Relaxed structures from a DFT study of these cases:
- an N vacancy with added F near the interface of h-BN on monolayer WSe2
- an N vacancy near the interface of h-BN on monolayer WSe2

They can include metastable forms and reference structures, such as a clean host or a free molecule. Learned potentials proposed many of the starting structures, and made any amorphous part.

A periodic cell (B84FN84Se32W16, net moment 1 μB), relaxed in r2SCAN+rVV10:
217
Lattice="13.1978 0 0 0 11.4296 0 0 0 16.7688" pbc="T T T"
Se 0.641 0.938 1.572
Se 3.937 0.941 1.573
Se 7.234 0.934 1.563
Se 10.538 0.94 1.567
Se 2.293 3.795 1.567
Se 5.591 3.796 1.575
Se 8.894 3.796 1.574
Se 12.188 3.792 1.566
Se 0.64 6.654 1.569
Se 3.938 6.654 1.573
Se 7.235 6.65 1.57
Se 10.54 6.652 1.563
Se 2.293 9.507 1.569
Se 5.595 9.512 1.572
Se 8.887 9.505 1.575
Se 12.19 9.511 1.566
W 0.642 2.848 3.235
W 3.942 2.846 3.237
W 7.242 2.832 3.232
W 10.542 2.839 3.237
W 2.289 5.695 3.237
W 5.585 5.703 3.24
W 8.895 5.708 3.236
W 12.187 5.698 3.235
W 0.639 8.561 3.235
W 3.948 8.562 3.24
W 7.236 8.55 3.238
W 10.543 8.551 3.235
W 2.291 11.409 3.238
W 5.586 11.417 3.239
W 8.89 11.424 3.232
W 12.189 11.414 3.237
Se 0.639 0.939 4.901
Se 3.935 0.942 4.903
Se 7.238 0.935 4.901
Se 10.537 0.939 4.904
Se 2.292 3.795 4.906
Se 5.593 3.792 4.901
Se 8.893 3.795 4.897
Se 12.189 3.793 4.903
Se 0.637 6.654 4.901
Se 3.934 6.654 4.904
Se 7.237 6.651 4.905
Se 10.541 6.652 4.906
Se 2.289 9.506 4.905
Se 5.595 9.512 4.906
Se 8.89 9.509 4.895
Se 12.189 9.51 4.903
B 7.038 1.081 8.208
N 8.454 1.354 8.2
B 4.681 1.898 8.248
N 6.093 2.171 8.193
B 8.923 2.714 8.243
B 7.508 10.062 8.241
N 6.565 11.148 8.196
B 2.797 0.266 8.321
B 9.395 0.266 8.263
N 4.21 0.537 8.284
N 10.809 0.537 8.308
B 0.439 1.082 8.328
N 1.854 1.354 8.318
B 11.28 1.898 8.3
N 12.694 2.171 8.318
B 2.324 2.715 8.313
N 3.738 2.987 8.265
N 10.338 2.987 8.266
B 6.565 3.531 8.25
B 13.165 3.531 8.344
N 1.381 3.803 8.345
N 7.979 3.803 8.263
B 4.209 4.348 8.292
B 10.809 4.347 8.313
N 5.623 4.62 8.287
B 8.45 5.162 8.309
N 3.266 5.436 8.321
N 9.865 5.435 8.313
B 6.095 5.98 8.316
N 7.509 6.251 8.329
B 3.738 6.796 8.325
B 10.336 6.796 8.33
N 5.152 7.069 8.309
N 11.751 7.069 8.348
B 7.979 7.612 8.304
N 2.795 7.885 8.333
N 9.394 7.885 8.308
B 5.623 8.429 8.289
B 12.221 8.43 8.347
N 0.438 8.702 8.34
N 7.037 8.7 8.259
B 3.267 9.246 8.327
B 9.864 9.247 8.311
N 4.679 9.517 8.291
N 11.278 9.518 8.335
B 0.91 10.063 8.341
N 2.324 10.335 8.338
N 8.923 10.335 8.268
B 5.152 10.878 8.261
B 11.75 10.879 8.332
N 13.165 11.151 8.331
N 12.222 4.62 8.351
B 1.852 5.164 8.354
B 12.694 5.98 8.368
N 0.91 6.252 8.378
B 1.381 7.612 8.356
N 7.036 1.086 11.074
B 8.436 1.356 11.321
B 6.103 2.164 11.321
B 6.569 11.168 11.321
N 9.387 0.272 11.438
N 4.685 1.901 11.44
N 8.918 2.715 11.438
N 6.566 3.53 11.44
N 7.506 10.072 11.438
N 5.156 10.886 11.441
B 4.214 0.542 11.486
B 10.797 0.543 11.548
B 10.327 2.987 11.55
B 7.977 3.803 11.486
B 5.627 4.616 11.549
B 7.037 8.714 11.548
B 8.918 10.343 11.484
N 2.798 0.27 11.58
N 0.437 1.086 11.625
B 1.854 1.357 11.609
N 11.275 1.902 11.576
B 12.689 2.173 11.619
N 2.327 2.717 11.607
B 3.745 2.986 11.55
N 13.164 3.534 11.632
B 1.383 3.805 11.631
N 4.211 4.349 11.577
N 10.804 4.348 11.609
B 12.219 4.621 11.633
N 1.853 5.167 11.634
N 8.449 5.166 11.581
B 3.269 5.438 11.621
B 9.862 5.438 11.611
N 6.095 5.981 11.601
N 12.692 5.983 11.64
B 0.91 6.256 11.642
B 7.508 6.257 11.602
N 3.739 6.8 11.627
N 10.334 6.801 11.629
B 5.154 7.073 11.612
B 11.748 7.073 11.637
N 1.381 7.618 11.64
N 7.978 7.62 11.602
B 2.798 7.891 11.632
B 9.391 7.892 11.607
N 5.624 8.435 11.577
N 12.22 8.434 11.633
B 0.437 8.707 11.638
N 3.269 9.252 11.609
N 9.861 9.253 11.579
B 4.686 9.529 11.552
B 11.275 9.524 11.61
N 0.909 10.067 11.632
B 2.325 10.34 11.611
N 11.745 10.885 11.605
B 13.161 11.156 11.626
F 7.061 1.088 13.457
B 2.822 0.264 14.929
B 0.457 1.078 14.903
B 7.052 1.076 14.906
N 1.87 1.35 14.917
N 12.711 2.167 14.923
B 2.338 2.712 14.943
B 13.178 3.528 14.893
N 1.392 3.801 14.892
B 10.82 4.342 14.947
N 12.234 4.618 14.887
B 8.457 5.146 14.949
B 1.862 5.161 14.885
N 3.274 5.432 14.925
N 9.874 5.429 14.928
B 6.103 5.971 14.944
B 12.704 5.978 14.864
N 0.919 6.249 14.855
N 7.519 6.24 14.914
B 3.748 6.792 14.915
B 10.343 6.792 14.9
N 5.161 7.061 14.934
N 11.76 7.066 14.88
B 1.391 7.61 14.875
B 7.987 7.603 14.95
N 2.804 7.88 14.901
N 9.402 7.881 14.926
B 12.23 8.428 14.881
N 0.449 8.699 14.888
B 3.28 9.241 14.925
B 9.868 9.25 14.94
N 11.287 9.516 14.899
B 0.926 10.061 14.885
N 2.34 10.332 14.895
B 11.763 10.877 14.917
N 13.18 11.147 14.895
N 4.229 0.533 15.016
N 10.829 0.533 14.989
B 11.296 1.894 14.983
N 3.744 2.986 15.038
N 10.359 2.986 15.042
N 7.989 3.79 15.049
B 4.219 4.343 14.995
N 5.63 4.619 15.015
B 5.633 8.421 14.992
N 7.047 8.685 15.04
N 4.688 9.506 15.005
N 8.931 10.334 15.037
B 9.408 0.273 15.106
B 4.701 1.901 15.117
B 8.941 2.697 15.132
B 6.565 3.517 15.118
B 7.507 10.058 15.122
B 5.176 10.867 15.099
N 8.496 1.353 15.279
N 6.087 2.185 15.276
N 6.568 11.116 15.265

A periodic cell (B84FN84Se32W16, net moment 1 μB), relaxed in r2SCAN+rVV10:
217
Lattice="13.1978 0 0 0 11.4296 0 0 0 16.7688" pbc="T T T"
Se 1.956 1.278 1.569
Se 5.253 1.275 1.574
Se 8.558 1.278 1.575
Se 11.852 1.275 1.569
Se 0.303 4.136 1.569
Se 3.604 4.137 1.573
Se 6.899 4.133 1.569
Se 10.203 4.133 1.567
Se 1.954 6.989 1.568
Se 5.258 6.992 1.573
Se 8.549 6.988 1.575
Se 11.852 6.995 1.573
Se 10.204 9.848 1.574
Se 0.306 9.851 1.571
Se 3.6 9.851 1.574
Se 6.901 9.853 1.564
W 0.304 0.326 3.238
W 3.603 0.327 3.238
W 6.909 0.321 3.237
W 10.206 0.32 3.239
W 1.954 3.182 3.238
W 5.252 3.181 3.24
W 8.552 3.189 3.239
W 11.853 3.181 3.237
W 0.305 6.04 3.237
W 3.605 6.045 3.24
W 6.902 6.033 3.24
W 10.204 6.032 3.238
W 1.953 8.891 3.24
W 5.256 8.897 3.237
W 8.547 8.903 3.234
W 11.859 8.903 3.241
Se 1.956 1.279 4.905
Se 5.253 1.273 4.904
Se 8.557 1.279 4.901
Se 11.852 1.275 4.906
Se 0.302 4.136 4.904
Se 3.602 4.136 4.904
Se 6.9 4.133 4.908
Se 10.204 4.134 4.907
Se 1.952 6.987 4.908
Se 5.257 6.994 4.905
Se 8.551 6.99 4.899
Se 11.853 6.993 4.903
Se 10.2 9.849 4.905
Se 0.307 9.853 4.907
Se 3.601 9.85 4.902
Se 6.903 9.85 4.903
B 7.612 7.518 8.243
N 6.669 8.603 8.201
B 7.141 9.966 8.209
N 8.557 10.239 8.195
B 4.785 10.783 8.243
N 6.197 11.057 8.196
B 2.428 0.171 8.317
B 9.026 0.17 8.251
N 3.841 0.443 8.265
N 10.441 0.442 8.269
B 6.669 0.986 8.258
N 8.083 1.258 8.283
B 4.313 1.803 8.294
B 10.912 1.803 8.318
N 5.727 2.076 8.286
B 8.555 2.618 8.315
N 3.37 2.891 8.326
N 9.969 2.891 8.321
B 6.199 3.435 8.309
N 7.613 3.707 8.317
B 3.841 4.252 8.327
B 10.44 4.252 8.333
N 5.255 4.524 8.305
N 11.854 4.525 8.346
B 8.084 5.068 8.3
N 2.899 5.341 8.337
N 9.497 5.341 8.311
B 5.726 5.885 8.295
N 0.542 6.157 8.343
N 7.141 6.156 8.26
B 3.371 6.702 8.335
B 9.969 6.703 8.317
N 4.784 6.973 8.309
B 1.014 7.518 8.344
N 2.429 7.791 8.336
N 9.027 7.791 8.265
B 5.257 8.333 8.264
B 11.854 8.334 8.335
N 0.071 8.606 8.336
B 2.901 9.151 8.313
B 9.499 9.151 8.254
N 4.314 9.422 8.27
N 10.914 9.423 8.295
B 0.543 9.967 8.329
N 1.957 10.239 8.313
B 11.384 10.783 8.296
N 12.798 11.056 8.321
B 0.071 0.987 8.351
N 1.485 1.259 8.362
N 12.326 2.076 8.351
B 1.956 2.619 8.36
B 12.798 3.436 8.363
N 1.014 3.708 8.369
B 1.485 5.068 8.354
B 12.325 5.886 8.354
N 11.382 6.974 8.352
N 7.136 9.973 11.075
B 6.67 8.625 11.322
B 8.536 10.242 11.322
B 6.203 11.05 11.322
N 9.018 0.171 11.442
N 6.666 0.986 11.443
N 7.606 7.528 11.437
N 5.256 8.342 11.441
N 9.488 9.158 11.439
N 4.785 10.787 11.441
B 8.077 1.26 11.488
B 7.137 6.171 11.547
B 9.018 7.799 11.484
B 4.314 9.428 11.487
B 10.897 9.429 11.55
N 2.428 0.173 11.609
B 3.845 0.442 11.552
B 10.427 0.443 11.553
N 0.066 0.99 11.635
B 1.483 1.261 11.633
N 4.311 1.805 11.578
N 10.904 1.805 11.611
B 5.727 2.073 11.551
B 12.319 2.077 11.635
N 1.953 2.623 11.636
N 8.549 2.622 11.582
B 3.369 2.894 11.622
B 9.962 2.895 11.612
N 6.195 3.438 11.602
N 12.792 3.44 11.642
B 1.01 3.712 11.643
B 7.608 3.713 11.602
N 3.839 4.257 11.628
N 10.434 4.257 11.629
B 5.254 4.529 11.612
B 11.848 4.529 11.638
N 1.481 5.074 11.641
N 8.078 5.077 11.601
B 2.898 5.347 11.633
B 9.491 5.348 11.607
N 5.724 5.892 11.576
N 12.32 5.891 11.635
B 0.537 6.163 11.64
N 3.369 6.709 11.61
N 9.961 6.709 11.58
B 4.786 6.985 11.551
B 11.375 6.98 11.611
N 1.009 7.524 11.635
B 2.425 7.796 11.613
N 11.845 8.341 11.608
B 0.063 8.612 11.629
N 2.898 9.156 11.582
N 0.537 9.972 11.628
B 1.954 10.243 11.612
N 11.375 10.788 11.579
B 12.789 11.059 11.622
F 7.141 9.938 13.457
B 2.423 0.17 14.945
B 0.065 0.985 14.891
N 1.478 1.257 14.88
B 10.905 1.798 14.94
N 12.32 2.074 14.889
B 1.948 2.617 14.882
B 8.543 2.601 14.936
N 3.36 2.889 14.92
N 9.96 2.886 14.917
B 6.189 3.428 14.948
B 12.789 3.435 14.871
N 1.005 3.706 14.865
N 7.605 3.697 14.921
B 3.833 4.249 14.913
B 10.428 4.248 14.897
N 5.246 4.518 14.937
N 11.845 4.523 14.883
B 1.476 5.067 14.879
N 2.889 5.338 14.897
N 9.488 5.339 14.926
B 12.314 5.886 14.879
N 0.533 6.156 14.89
B 3.366 6.698 14.919
B 9.954 6.707 14.943
N 11.372 6.973 14.891
B 1.011 7.517 14.889
N 2.425 7.789 14.902
B 11.848 8.334 14.925
N 0.067 8.604 14.901
B 2.907 9.15 14.945
B 0.541 9.965 14.912
B 7.136 9.961 14.907
N 1.955 10.237 14.93
N 12.796 11.054 14.928
N 3.828 0.444 15.041
N 10.443 0.442 15.037
N 8.074 1.246 15.017
B 4.304 1.801 14.992
N 5.715 2.076 15.011
B 8.073 5.059 14.955
B 5.718 5.878 14.988
N 7.132 6.142 15.044
N 4.774 6.963 14.99
N 4.314 9.419 15.039
N 10.914 9.42 15.014
B 11.381 10.781 14.994
B 9.024 0.154 15.117
B 6.651 0.973 15.102
B 7.593 7.512 15.133
N 9.016 7.791 15.051
B 5.259 8.322 15.106
B 9.492 9.161 15.119
B 4.788 10.79 15.124
N 6.652 8.57 15.278
N 8.578 10.241 15.277
N 6.173 11.073 15.265

A periodic cell (B84FN84Se32W16, net moment 1 μB), relaxed in r2SCAN+rVV10:
217
Lattice="13.1978 0 0 0 11.4296 0 0 0 16.7688" pbc="T T T"
Se 2.061 1.275 1.569
Se 5.358 1.273 1.574
Se 8.663 1.276 1.574
Se 11.957 1.272 1.568
Se 0.407 4.134 1.569
Se 3.708 4.135 1.573
Se 7.003 4.13 1.569
Se 10.308 4.131 1.565
Se 2.06 6.986 1.569
Se 5.363 6.99 1.572
Se 8.655 6.985 1.575
Se 11.957 6.992 1.571
Se 0.411 9.848 1.571
Se 3.705 9.849 1.574
Se 7.005 9.849 1.563
Se 10.308 9.847 1.572
W 0.41 0.325 3.238
W 3.709 0.325 3.237
W 7.013 0.317 3.235
W 10.311 0.318 3.238
W 2.059 3.178 3.238
W 5.356 3.179 3.24
W 8.659 3.188 3.238
W 11.957 3.178 3.236
W 0.408 6.038 3.236
W 3.712 6.043 3.24
W 7.006 6.031 3.239
W 10.31 6.029 3.237
W 2.057 8.889 3.24
W 5.359 8.895 3.238
W 8.653 8.902 3.233
W 11.962 8.899 3.24
Se 2.061 1.276 4.905
Se 5.359 1.271 4.903
Se 8.662 1.277 4.9
Se 11.957 1.273 4.905
Se 0.406 4.134 4.903
Se 3.706 4.134 4.904
Se 7.005 4.131 4.907
Se 10.309 4.131 4.907
Se 2.057 6.985 4.907
Se 5.362 6.992 4.906
Se 8.656 6.988 4.897
Se 11.958 6.99 4.903
Se 0.411 9.85 4.906
Se 3.705 9.849 4.902
Se 7.007 9.847 4.902
Se 10.305 9.847 4.904
B 8.993 0.17 8.247
B 7.579 7.518 8.242
N 6.636 8.603 8.2
B 7.108 9.966 8.208
N 8.524 10.239 8.195
B 4.751 10.783 8.244
N 6.164 11.057 8.195
B 2.394 0.171 8.316
N 3.807 0.443 8.264
N 10.408 0.442 8.267
B 0.037 0.987 8.35
B 6.635 0.986 8.256
N 8.049 1.258 8.278
B 4.279 1.803 8.293
B 10.879 1.803 8.316
N 5.693 2.076 8.288
B 8.521 2.618 8.314
N 3.336 2.891 8.325
N 9.935 2.891 8.319
B 6.165 3.435 8.311
N 7.579 3.707 8.321
B 3.808 4.252 8.327
B 10.406 4.252 8.332
N 5.222 4.524 8.306
N 11.821 4.525 8.345
B 8.05 5.067 8.301
N 2.865 5.341 8.336
N 9.464 5.341 8.31
B 5.693 5.885 8.293
N 0.508 6.157 8.341
N 7.107 6.156 8.259
B 3.337 6.702 8.333
B 9.935 6.703 8.316
N 4.75 6.973 8.305
N 11.348 6.974 8.348
B 0.981 7.518 8.344
N 2.395 7.791 8.338
N 8.993 7.791 8.267
B 5.223 8.333 8.264
B 11.821 8.334 8.335
N 0.038 8.606 8.335
B 2.867 9.151 8.316
B 9.465 9.151 8.257
N 4.281 9.422 8.276
N 10.88 9.422 8.3
B 0.509 9.967 8.329
N 1.923 10.239 8.314
B 11.35 10.783 8.297
N 12.764 11.056 8.32
N 1.451 1.259 8.357
N 12.293 2.076 8.352
B 1.923 2.619 8.359
B 12.764 3.436 8.365
N 0.981 3.708 8.373
B 1.451 5.068 8.355
B 12.291 5.886 8.351
N 7.104 9.973 11.075
B 6.638 8.625 11.321
B 8.505 10.242 11.322
B 6.172 11.05 11.322
N 8.986 0.172 11.441
N 6.634 0.986 11.442
N 7.574 7.528 11.438
N 5.224 8.342 11.441
N 9.456 9.158 11.439
N 4.754 10.787 11.441
B 8.046 1.26 11.488
B 7.106 6.171 11.548
B 8.986 7.799 11.484
B 4.282 9.428 11.488
B 10.866 9.429 11.55
N 2.396 0.173 11.609
B 3.814 0.442 11.552
B 10.396 0.443 11.552
N 0.035 0.99 11.635
B 1.451 1.261 11.633
N 4.28 1.805 11.578
N 10.872 1.805 11.611
B 5.696 2.073 11.551
B 12.287 2.078 11.635
N 1.922 2.623 11.635
N 8.517 2.622 11.582
B 3.338 2.894 11.622
B 9.93 2.895 11.612
N 6.163 3.438 11.602
N 12.761 3.44 11.642
B 0.978 3.712 11.643
B 7.577 3.713 11.602
N 3.808 4.257 11.628
N 10.403 4.257 11.629
B 5.223 4.53 11.612
B 11.817 4.529 11.638
N 1.45 5.074 11.641
N 8.046 5.077 11.601
B 2.866 5.348 11.633
B 9.46 5.348 11.607
N 5.693 5.892 11.577
N 12.289 5.891 11.635
B 0.506 6.163 11.64
N 3.338 6.709 11.61
N 9.93 6.709 11.58
B 4.754 6.986 11.552
B 11.343 6.98 11.611
N 0.977 7.524 11.634
B 2.394 7.797 11.613
N 11.814 8.341 11.607
B 0.032 8.612 11.628
N 2.867 9.156 11.582
N 0.506 9.972 11.628
B 1.923 10.243 11.611
N 11.344 10.788 11.578
B 12.758 11.059 11.621
F 7.128 9.955 13.457
B 2.398 0.171 14.945
B 0.041 0.987 14.893
N 1.453 1.259 14.884
B 10.881 1.8 14.944
N 12.295 2.076 14.888
B 1.923 2.619 14.882
B 8.518 2.603 14.939
N 3.335 2.891 14.921
N 9.935 2.887 14.92
B 6.164 3.429 14.946
B 12.764 3.436 14.869
N 0.98 3.708 14.861
N 7.58 3.699 14.918
B 3.808 4.25 14.913
B 10.404 4.25 14.898
N 5.221 4.52 14.937
N 11.82 4.524 14.883
B 1.452 5.068 14.878
N 2.864 5.339 14.898
N 9.463 5.34 14.926
B 12.29 5.887 14.88
N 0.509 6.158 14.89
B 3.341 6.7 14.92
B 9.929 6.708 14.942
N 11.348 6.975 14.893
B 0.986 7.519 14.887
N 2.4 7.791 14.899
B 11.824 8.335 14.923
N 0.043 8.605 14.899
B 2.882 9.152 14.939
B 0.517 9.966 14.91
B 7.113 9.964 14.907
N 1.93 10.238 14.927
N 12.771 11.055 14.928
N 3.804 0.445 15.041
N 10.418 0.444 15.043
N 8.05 1.248 15.027
B 4.279 1.802 14.992
N 5.691 2.077 15.011
B 8.048 5.061 14.953
B 5.694 5.879 14.988
N 7.108 6.143 15.043
N 4.749 6.965 14.992
N 8.992 7.793 15.047
N 4.289 9.421 15.029
N 10.89 9.421 15.009
B 11.356 10.783 14.993
B 9 0.155 15.125
B 6.626 0.974 15.106
B 7.568 7.514 15.128
B 5.235 8.325 15.101
B 9.468 9.162 15.119
B 4.763 10.79 15.121
N 6.628 8.573 15.27
N 8.555 10.242 15.285
N 6.149 11.074 15.268

A periodic cell (B84FN84Se32W16, charge -1), relaxed in r2SCAN+rVV10:
217
Lattice="13.1978 0 0 0 11.4296 0 0 0 16.7688" pbc="T T T"
Se 0.592 0.984 1.572
Se 3.892 0.988 1.577
Se 7.189 0.984 1.57
Se 10.487 0.987 1.576
Se 2.247 3.843 1.572
Se 5.543 3.841 1.578
Se 8.845 3.841 1.576
Se 12.142 3.839 1.571
Se 0.591 6.702 1.571
Se 3.894 6.699 1.574
Se 7.188 6.7 1.574
Se 10.49 6.699 1.571
Se 2.246 9.555 1.572
Se 5.546 9.557 1.577
Se 8.84 9.554 1.575
Se 12.143 9.559 1.571
W 2.242 0.031 3.239
W 5.545 0.035 3.239
W 8.837 0.033 3.238
W 12.141 0.034 3.238
W 0.596 2.89 3.237
W 3.893 2.892 3.24
W 7.195 2.885 3.239
W 10.495 2.89 3.238
W 2.242 5.749 3.238
W 5.542 5.746 3.242
W 8.842 5.748 3.239
W 12.141 5.746 3.236
W 0.595 8.605 3.236
W 3.896 8.604 3.241
W 7.193 8.602 3.24
W 10.495 8.604 3.237
Se 0.592 0.985 4.902
Se 3.889 0.987 4.901
Se 7.191 0.984 4.902
Se 10.488 0.987 4.901
Se 2.244 3.844 4.903
Se 5.543 3.838 4.903
Se 8.846 3.842 4.901
Se 12.143 3.841 4.902
Se 0.59 6.702 4.902
Se 3.89 6.699 4.904
Se 7.191 6.7 4.905
Se 10.492 6.699 4.901
Se 2.243 9.555 4.903
Se 5.546 9.558 4.904
Se 8.843 9.554 4.901
Se 12.145 9.557 4.902
B 7.053 1.07 8.205
N 8.469 1.343 8.199
B 4.696 1.886 8.247
N 6.108 2.16 8.194
B 8.938 2.702 8.244
B 7.523 10.051 8.242
N 6.58 11.136 8.197
B 2.812 0.254 8.323
B 9.409 0.255 8.262
N 4.225 0.525 8.286
N 10.824 0.526 8.31
B 0.454 1.07 8.331
N 1.869 1.343 8.323
B 11.295 1.886 8.301
N 12.709 2.159 8.324
B 2.339 2.703 8.316
N 3.752 2.975 8.269
N 10.353 2.975 8.27
B 6.58 3.519 8.253
B 13.18 3.52 8.35
N 7.993 3.791 8.27
B 4.224 4.336 8.295
B 10.823 4.336 8.317
N 5.638 4.609 8.296
B 8.465 5.15 8.313
N 3.281 5.424 8.327
N 9.88 5.424 8.319
B 6.11 5.968 8.319
N 7.524 6.239 8.332
B 3.753 6.785 8.328
B 10.351 6.785 8.333
N 5.167 7.057 8.314
B 7.994 7.6 8.306
N 2.809 7.873 8.34
N 9.408 7.873 8.315
B 5.638 8.417 8.291
N 0.453 8.69 8.346
N 7.052 8.688 8.263
B 3.282 9.235 8.332
B 9.879 9.235 8.316
N 4.694 9.505 8.298
N 11.293 9.506 8.344
B 0.926 10.051 8.346
N 2.339 10.324 8.347
N 8.938 10.324 8.275
B 5.168 10.866 8.261
B 11.765 10.867 8.335
N 13.18 11.139 8.337
N 1.395 3.791 8.353
N 12.237 4.609 8.36
B 1.867 5.152 8.359
B 12.709 5.969 8.372
N 0.925 6.24 8.383
N 11.766 7.057 8.354
B 1.396 7.601 8.359
B 12.236 8.418 8.351
N 7.05 1.073 11.057
B 8.448 1.342 11.316
B 6.119 2.148 11.316
B 6.585 11.157 11.317
N 9.401 0.259 11.437
N 4.7 1.887 11.438
N 8.932 2.701 11.437
N 6.58 3.515 11.438
N 7.52 10.058 11.436
N 5.17 10.872 11.439
B 4.229 0.528 11.486
B 10.81 0.529 11.55
B 7.991 3.789 11.486
B 7.051 8.701 11.549
B 8.932 10.329 11.484
N 2.812 0.256 11.582
N 0.452 1.072 11.628
B 1.868 1.343 11.612
N 11.289 1.888 11.577
B 12.703 2.159 11.622
N 2.342 2.703 11.608
B 3.76 2.971 11.551
B 10.34 2.973 11.552
N 13.178 3.52 11.635
B 1.397 3.791 11.634
N 4.226 4.335 11.577
N 10.818 4.334 11.611
B 5.642 4.602 11.55
B 12.233 4.607 11.636
N 1.868 5.153 11.636
N 8.463 5.152 11.581
B 3.284 5.424 11.623
B 9.876 5.424 11.613
N 6.109 5.967 11.602
N 12.706 5.969 11.643
B 0.924 6.242 11.645
B 7.522 6.243 11.604
N 3.753 6.787 11.628
N 10.348 6.787 11.63
B 5.169 7.059 11.614
B 11.762 7.059 11.64
N 1.396 7.604 11.642
N 7.992 7.607 11.602
B 2.812 7.877 11.635
B 9.405 7.878 11.609
N 5.638 8.422 11.577
N 12.234 8.42 11.636
B 0.451 8.693 11.642
N 3.284 9.239 11.611
N 9.875 9.239 11.58
B 4.701 9.516 11.552
B 11.289 9.51 11.612
N 0.923 10.054 11.635
B 2.34 10.327 11.614
N 11.759 10.871 11.607
B 13.175 11.142 11.63
F 7.061 1.06 13.433
B 2.835 0.25 14.931
B 0.468 1.064 14.906
B 7.062 1.06 14.885
N 1.882 1.336 14.917
N 12.723 2.153 14.92
B 2.35 2.698 14.944
B 13.189 3.514 14.892
N 1.403 3.786 14.888
B 10.831 4.327 14.942
N 12.246 4.603 14.881
B 1.874 5.146 14.885
B 8.468 5.129 14.941
N 3.285 5.418 14.92
N 9.886 5.415 14.921
B 6.115 5.956 14.939
B 12.714 5.963 14.866
N 0.931 6.235 14.855
N 7.53 6.226 14.908
B 3.759 6.777 14.914
B 10.354 6.777 14.899
N 5.172 7.047 14.931
N 11.771 7.052 14.879
B 1.403 7.596 14.877
B 7.998 7.588 14.947
N 2.815 7.866 14.898
N 9.414 7.867 14.92
B 12.24 8.415 14.882
N 0.46 8.685 14.887
B 3.292 9.227 14.923
B 9.877 9.236 14.934
N 11.299 9.501 14.893
B 0.938 10.047 14.886
N 2.351 10.318 14.891
B 11.774 10.863 14.917
N 13.192 11.133 14.895
N 4.24 0.518 15.013
N 10.841 0.519 14.985
B 11.306 1.88 14.981
N 3.755 2.973 15.033
N 10.37 2.971 15.032
N 8.001 3.776 15.027
B 4.231 4.329 14.989
N 5.641 4.604 15.001
B 5.645 8.407 14.989
N 7.059 8.671 15.033
N 4.699 9.492 14.998
N 8.942 10.319 15.02
B 9.416 0.26 15.092
B 4.716 1.887 15.109
B 8.95 2.68 15.113
B 6.578 3.5 15.1
B 7.518 10.045 15.112
B 5.19 10.853 15.095
N 8.506 1.339 15.251
N 6.099 2.171 15.254
N 6.58 11.102 15.253
